Crystal & Space group & Functional & Result \\
\hline
C12H9Cl2N3O4 & P-1 & r2SCAN+rVV10 & nearest neighbours (C–Cl) 1.72 Å \\
Ti4GaSbN2 & P-6m2 & r²SCAN & nearest neighbours (Ti–N) 2.10 Å; nearest neighbours (Ti–Ga) 2.80 Å; nearest neighbours (Ti–Sb) 2.84 Å \\
Ag1 Al2 Au2 Y1 & P-3m1 & r²SCAN & bulk modulus 102 GPa \\
Ca2YIn2 & Pnma & r²SCAN & plasma frequency 1.97 eV; rms Fermi velocity 2.86 ×10⁵ m/s; resistivity times mean free path 39.0 ×10⁻¹⁶ Ω m²; lowest plasma frequency 1.50 eV; highest plasma frequency 2.26 eV; resistivity times mean free path along best axis 32.4 ×10⁻¹⁶ Ω m² \\
Cu2Si & I41/amd & r²SCAN & colour CIELAB (L*) 84; colour CIELAB (a*) 3; colour CIELAB (b*) 5; colour CIELAB (C*) 6 \\
C8H12O8Si & P-42_1c & r2SCAN+rVV10 & electrons per atom (filled shells, O 2p) 4.7; band centre from the valence band top (filled shells, O 2p) -3.30 eV \\
Cs2AgICl4 & Imma & r2SCAN+rVV10 & mean Bader basin volume (Cs) 39.5 Å³; mean Bader basin volume (Ag) 29.0 Å³; mean Bader basin volume (I) 44.3 Å³; mean Bader basin volume (Cl) 35.0 Å³ \\
C6H4N2O2S3 & P21/c & r2SCAN+rVV10 shifted to the HSE06 gap & onset of direct absorption at 1 per μm 4.16 eV; calculated onset above band gap 0.06 eV; onset of direct absorption at 10 per μm 4.19 eV; direct absorption at 589 nm 0.00 per μm; efficiency of an ideal solar cell 0.5 μm thick by direct absorption 0.0 % \\
Re3Te4Br & P-1 & r2SCAN+rVV10 & electrons per atom (filled shells, Br 4p) 5.4; band centre from the valence band top (filled shells, Br 4p) -2.67 eV \\
Br5 Li3 Tl2 & C2/m & r2SCAN+rVV10 shifted to the HSE06 gap & refractive index at long wavelengths 1.99; electronic permittivity 3.94; refractive index at 589 nm 2.05; birefringence at long wavelengths 0.036; birefringence at 589 nm 0.042; Abbe number 21 \\
Ca4Nb2O9 & P-1 & r²SCAN & mean electron mass 1.40 electron masses \\
Au4 Bi1 In1 Sb2 & I4/mmm & r²SCAN & colour CIELAB (L*) 92; colour CIELAB (a*) 0.00; colour CIELAB (b*) -2; colour CIELAB (C*) 2 \\